Simulation summary

compound & system & method & remark & shortest Zr(adsorbate)-O(surface) bond length [Å] & shortest N(adsorbate)-Si(surface) bond length [Å] & maximum change in Zr–N bond length upon adsorption [Å] & maximum change in Zr–C bond length upon adsorption [Å] & maximum change in C–N bond length upon adsorption [Å] \\
\hline
ZrCp(NMe2)3 adsorbed on dried amorphous SiO2, with strained, exposed Si and 1.4 free OH per nm² & coverage 0.69 per nm², intact & r²SCAN+rVV10 & partly dissociated, with a bond stretched by over 18%; one small patch, and a learned potential made the glass; the surface is metastable, as it has a lower form; at best metastable, as a reacted form is lower in r2SCAN+rVV10 & 2.07 & 1.85 & 0.461 & -0.050 & 0.041 \\